First-principles data

When MnMg₆Se₈ [#225] is calculated with DFT-r2SCAN, the vibrational free energy at 50 K is 31 meV atom⁻¹, the vibrational free energy at 100 K is 28 meV atom⁻¹, the vibrational free energy at 200 K is 9 meV atom⁻¹, the vibrational free energy at 298 K is -20 meV atom⁻¹, the vibrational free energy at 600 K is -151 meV atom⁻¹ and the vibrational free energy at 1000 K is -386 meV atom⁻¹.
When In₂Mg₃S₆ [#146] (at T = 300 K) is calculated with r2SCAN+rVV10, the lattice contribution to the thermal conductivity parallel to a is 3.8 W/(m·K), the phonon thermal conductivity along b is 3.8 W/(m·K) and the lattice thermal conductivity along the c axis is 4.4 W/(m·K).
When Mg₃CaBa₄ [#47] is calculated with DFT-r2SCAN, the phonon energy ħω below which 50% of the resistivity ρ(77 K) arises is 6.4 meV.
When electron carriers in Cd₃Se₂S [#9] is calculated with HSE06+SOC, the S at carrier concentration 1e+18 cm⁻³ and T = 900 K is -382 μV K⁻¹, the S at carrier concentration 1e+19 cm⁻³ and T = 900 K is -196 μV K⁻¹ and the S at carrier concentration 1e+20 cm⁻³ and T = 900 K is -67 μV K⁻¹.
When holes in Sr2MgWO6 [Fm-3m] is calculated with r2SCAN+SOC, the S at carrier concentration 1e+18 cm⁻³ and T = 600 K is 811 μV K⁻¹, the S at carrier concentration 1e+19 cm⁻³ and T = 600 K is 613 μV K⁻¹, the S at carrier concentration 1e+20 cm⁻³ and T = 600 K is 415 μV K⁻¹ and the S at carrier concentration 1e+21 cm⁻³ and T = 600 K is 221 μV K⁻¹.
When CuLa₃GeS₇ [#173] (at T = 600 K) is calculated with DFT-r2SCAN, the lattice thermal conductivity along the a axis within a single 100 nm grain is 0.88 W/(m·K), the κL along b in a single 100 nm grain is 0.88 W/(m·K) and the c-axis κph within one 100 nm crystallite is 1.2 W/(m·K).
We ran HSE06+SOC on Sn₅Se₇ [#12] and found that its intrinsic charge-carrier density (ni, 300 K) is 1.7e+20 cm⁻³, its intrinsic charge-carrier density (ni, 600 K) is 2.3e+20 cm⁻³ and its intrinsic charge-carrier density (ni, 900 K) is 3.3e+20 cm⁻³.
We ran r2SCAN+SOC on In₅Sr₃ [#63] (remark: The undoped crystal's own electrons and holes change the coefficient by 10 μV/K or more up to 10²¹ per cm³ at 300 K, up to 10²¹ at 600 K and up to 10²¹ at 900 K, and the second set's often at heavier doping and lower temperature too. Those values hang on the overlap, and on giving electrons and holes the same relaxation time. r2SCAN can close a real gap. HSE06 gives these bands no gap) and found that its undoped electrical conductivity over relaxation time along the a axis at 300 K is 230 ×10¹⁸ per Ω m s, its undoped electrical conductivity over relaxation time along the a axis at 600 K is 220 ×10¹⁸ per Ω m s, its undoped electrical conductivity over relaxation time along the a axis at 900 K is 220 ×10¹⁸ per Ω m s, its intrinsic b-axis conductivity normalised by the relaxation time τ at 300 K is 65 ×10¹⁸ per Ω m s, its intrinsic b-axis conductivity normalised by the relaxation time τ at 600 K is 66 ×10¹⁸ per Ω m s and its intrinsic b-axis conductivity normalised by the relaxation time τ at 900 K is 66 ×10¹⁸ per Ω m s.
We ran r2SCAN+rVV10 on In₂MgTe₄ [#82] and found that its vibrational free energy at 50 K is 21 meV atom⁻¹, its vibrational free energy at 100 K is 13 meV atom⁻¹, its vibrational free energy at 200 K is -15 meV atom⁻¹, its vibrational free energy at 298 K is -55 meV atom⁻¹, its vibrational free energy at 600 K is -222 meV atom⁻¹ and its vibrational free energy at 1000 K is -503 meV atom⁻¹.
We ran r2SCAN+rVV10 and r2SCAN on ordered CdTe₀.₅Se₀.₂₅S₀.₂₅ [#121] (remark: signs depend on the cell's orientation) and found that its piezoelectric charge coefficient d14 is 8.2 pC/N and its piezoelectric charge coefficient d36 is 7.2 pC/N.
We ran HSE06+SOC on electrons in Al2GeSe [I-42d] and found that its S at carrier concentration 1e+18 cm⁻³ and T = 300 K is -437 μV K⁻¹, its S at carrier concentration 1e+19 cm⁻³ and T = 300 K is -247 μV K⁻¹, its S at carrier concentration 1e+20 cm⁻³ and T = 300 K is -100 μV K⁻¹ and its S at carrier concentration 1e+21 cm⁻³ and T = 300 K is -28 μV K⁻¹.
We ran r2SCAN+SOC on holes in La4Bi2O9 [P1] and found that its S at carrier concentration 1e+18 cm⁻³ and T = 300 K is 680 μV K⁻¹, its S at carrier concentration 1e+19 cm⁻³ and T = 300 K is 482 μV K⁻¹, its S at carrier concentration 1e+20 cm⁻³ and T = 300 K is 283 μV K⁻¹ and its S at carrier concentration 1e+21 cm⁻³ and T = 300 K is 89 μV K⁻¹.